Computed values

[PBEsol on HSE06 geometries] wurtzite aluminum nitride, Ga_Al-Zn_Al complex, charge 0, spin 1/2, about Cs symmetry, nucleus: Al with 4 N at 1.87 to 1.90 Å, 1.9 Å from the atom with the most spin, mean of 2 alike: aluminum-27 nuclear quadrupole coupling eQV_zz/h = 4.27 MHz, ∫(ρ↑ − ρ↓) dV over the atom's Voronoi cell = 0.001 electrons